formula; space group; method; formation energy per atom [eV per atom]
hexagonal HgPb₅Se₄Te₂; #187; LDA; -0.23